- Zr₂S₃ [C2/m]: r2SCAN atomic volume 20.5 Å3/atom
- HfCrFeAl (110) surface [F4̄3m], 4.3 Å film: mBEEF magnetization M 1.14 Bohr magnetons per atom